formula, symmetry, case, method, computed band gap [eV], measured
MgPb, Pmma, "(100) surface, 16.0 Å film", r2SCAN+rVV10, 0.00, -
ZnNi3TiSiO8, R3m, -, PBE+U, 3.44, -
BiSb3Se2Te4, Pm, "nanosheet, 2 monolayers", PBEsol+D3, 0.42, -
HfSnO4, Pnc2, "(010) surface, 9.8 Å thick film", HSEsol, 3.95, -
PbMg2Br6, Cm, -, HSE06@PBE, 3.44, -
Cd2HgF6, Immm, "(100) surface, 7.7 Å thick film", HSE06@PBE, 4.13, -
face-centered cubic ruthenium metal, -, "(311) surface, 4.6 Å thick film", optB88-vdW, 0.00, "bulk Ru (hexagonal, P63/mmc): band gap 0 eV (a metal, no gap)"
Sb3GaS4Te2, -, nanosheet, HSE06, 1.10, -
rhombohedral LAO, -, "(11-20) surface, 8.0 Å thick film", r2SCAN+D4, 4.32, "bulk LaAlO3 (perovskite, R-3c): band gap 5.6 eV"
ordered GaP0.8As0.2, Imm2, "(100) surface, 3.9 Å thick film", r2SCAN, 2.18, "bulk GaP0.8As0.2 (alloy, F-43m): band gap 2.06 eV (polycrystal, indirect, photovoltaic and luminescence)"
Na3Y3Se5S, Cm, -, HSE06@PBE, 2.90, -
Sn5PbS4Se2, Amm2, -, PBEsol, 0.00, -